Calculated properties

Crystal	Space group	System	Theory	Remark	Result
MgZnSe2	P63mc	Cu substituting for Zn, 25% Cu	rSCAN	doubtful: the moment doesn't fit the electron count, so bands are partly filled on this k-mesh	total spin magnetic moment of the cell 0.575 Bohr magnetons; maximum local spin moment 0.233 Bohr magnetons
Mg4S2SeTe	Imma	As substituting for S (site 1 of 2), 1 in 8	PBEsol+D3(BJ)	doubtful	total spin magnetic moment of the cell 0.199 Bohr magnetons; maximum local spin moment 0.102 Bohr magnetons
ordered WSe1.5Te0.5	Cm	W_Te^0, cell size N_atoms = 24	rVV10	doubtful	total spin magnetic moment of the cell 0.480 Bohr magnetons; maximum local spin moment 0.124 Bohr magnetons
ordered Mo0.5W0.5S2	P-6m2	Mo_S^0 (next to 3 Mo), -1% biaxial strain in the (0001) plane, 24-atom supercell	PBE0	doubtful	total spin magnetic moment of the cell 2 Bohr magnetons; maximum local spin moment 2.114 Bohr magnetons
V3TiO8	P2/m	Sc_V (site 2 of 2), doped with 8.33% scandium	HSE	-	total spin magnetic moment of the cell 10 Bohr magnetons; maximum local spin moment 0.833 Bohr magnetons
Nb2TaK3O9	Amm2	V_K^0 (site 2 of 2), cell size N_atoms = 30	r²SCAN	doubtful: the moment doesn't fit the electron count, so bands are partly filled on this k-mesh	total spin magnetic moment of the cell 0.509 Bohr magnetons; maximum local spin moment 0.036 Bohr magnetons
delafossite PdCoO2	R-3m	Fe substituting for Co, 25% Fe	LDA	doubtful	total spin magnetic moment of the cell 0.739 Bohr magnetons
InGa3Te2Se2	P3m1	Hg substituting for Ga (next to 1 Ga and 3 Se), 1 in 12	PBE+D3	doubtful	total spin magnetic moment of the cell 0.000 Bohr magnetons; maximum local spin moment 0.000 Bohr magnetons
WOSe	P-6m2	Nb substituting for W (next to 6 O), 25% Nb	r²SCAN	doubtful	total spin magnetic moment of the cell 0.466 Bohr magnetons; maximum local spin moment 0.238 Bohr magnetons
ordered AgIn0.5Ga0.5Te2	I-4	Sn_Ga, site fraction 1/5	HSEsol	doubtful	total spin magnetic moment of the cell 0.998 Bohr magnetons
ordered In0.5Al0.5N	R3m	V_Al^0, cell size N_atoms = 28	GGA-PBE	-	total spin magnetic moment of the cell 3 Bohr magnetons; maximum local spin moment 0.447 Bohr magnetons
Al11Mn4	P-1	Mo_Mn (site 1 of 2), site fraction 1/8	BLYP	doubtful: the moment doesn't fit the electron count, so bands are partly filled on this k-mesh	total spin magnetic moment of the cell 3.111 Bohr magnetons; maximum local spin moment 1.573 Bohr magnetons